Computed values

LDA run on Sn2SeS3 [P-3m1], free-standing 2D crystal, 3L finished: electron affinity = 5.6 eV
LDA run on Ge2TeSe [Pmc21], sheet, 1 layer finished: electron affinity = 3.8 eV
PBE+D3(BJ) run on PbSn3O4 [P4mm], sheet, 2 layers (remark: doubtful) finished: electron affinity = 2.6 eV
HSE06@PBE run on Cd3SeTe2 [Imm2], (010) facet, slab thickness = 13.5 Å finished: electron affinity = 4.0 eV
GGA-PBE run on gallium mononitride, (10-10)-oriented slab, t ≈ 8 Å, outermost Ga atoms replaced with Sc finished: electron affinity = 2.1 eV
GGA-PBE run on InGa2As3 [Imm2], (010) surface, 12.2 Å film finished: electron affinity = 4.3 eV
GGA-PBEsol run on BiAs [R3m], (11-20) surface, 8.4 Å film finished: electron affinity = 4.4 eV
LDA run on HfSnO4 [Cmmm], (100) surface, 6.8 Å film finished: electron affinity = 6.3 eV
LDA run on Pb3SeTe2 [P-3m1], (10-10) surface, 11.8 Å film finished: electron affinity = 4.4 eV
HSE06@PBE run on In3AlP4 [P3m1], (11-20) facet, slab thickness = 6.1 Å finished: electron affinity = 4.1 eV
GGA-PBEsol run on tetragonal double perovskite Sr2GaSbO6, (100) facet, slab thickness = 8.3 Å finished: electron affinity = 4.8 eV
GGA-PBEsol run on Mg4SiGe [R-3m], (11-20) surface, 11.2 Å film finished: electron affinity = 3.8 eV